Computed values

a-SiO2 slab with 4.1 surface OH per nm², reaction O-H* + MoO2Cl2 → O-MoO2Cl* + HCl at a full inhibitor layer of butyltrihydroxysilane (bound by Si(nBu)(OH)3 + H* → SiC4H11O2* + H2O; 2.8 per nm²), 1.45 nm² surface unit cell
functional: rev-vdW-DF2//r²SCAN+rVV10
remark: not checked against measurements; an unconfirmed saddle; one patch of a glass that a learned potential made; the slab has a lower form
E_TS relative to the separated reactants: 0.55 eV
activation barrier from the adsorbed state: 1.35 eV